compound  case  theory  remark  size of its energy difference between the two domains [eV]
Sr substituting for Hf at a (011)-oriented head-to-tail 90° domain wall in ferroelectric orthorhombic HfO₂ (Pca21)  twin law (a,b,c) → (a,c,b), defect of charge -2 at (0, 0, 0) in the nonpolar parent-phase cell, 1 defect/74 Å² of wall  r²SCAN+rVV10  not checked against measurements; the periodic cell distorts the wall's potential step; uncorrected for its images' field, which can attract the wall  0.000